First-principles data

Q: What does LAK on r2SCAN geometries give for an O atom (bonded to 3 In; 3.44 Å from the defect) at an O vacancy (charge 0; the missing O was bonded to 3 In and 1 Zn; nearest metals Zn at 1.6 Å, In at 1.6 Å, In at 2.3 Å, In at 2.5 Å and Ga at 3.6 Å) in a-InGaZnO4 (remark: such values missed their lab check; a learned potential made the glass)?
A: The C_Q(¹⁷O) is 4.20 MHz.